Computed values

wurtzite GaN, Ge–Mn complex (GeGa–MnGa), N↑ − N↓ equivalent to 3 μB at q = +2 and 4 μB at q = +1 / DD-r2SCAN (remark: the pair isn't bound at some charges; from an extrapolated curve; such barriers missed their lab check, and real ones can be far lower) / classical e⁻ capture barrier (CCD curve crossing, q_initial = +2): 1.96 eV / classical barrier to hole trapping by the defect in charge state +1, from configuration-coordinate curves: 0.00 eV
monoclinic HfO2 (space group P21/c), Si–vacancy complex (SiHf–VO), O site, CN = 3 (Hf), d_avg = 2.08 Å, M = 0 μB (q = +2), 1 μB (q = +1) / HSE06 (remark: one charge is never the lowest (negative U); from an extrapolated curve; such barriers missed their lab check, and real ones can be far lower) / classical e⁻ capture barrier (CCD curve crossing, q_initial = +2): 0.01 eV
β-Ga2O3 (space group C2/m), Al on Ga's site next to a vacancy of O, on the Ga site with 6 O neighbours at a mean 2.00 Å and the O site with 4 Ga neighbours at a mean 2.01 Å, net spin 0 μB at charge +2 and 1 μB at charge +1, in a metastable form at charge +1 / DD-r2SCAN (remark: one charge is never the lowest (negative U); it has rearranged away from the named sites; the pair isn't bound at some charges; the host also self-traps holes; such barriers missed their lab check, and real ones can be far lower) / classical barrier to hole trapping by the defect in charge state +1, from configuration-coordinate curves: 2.20 eV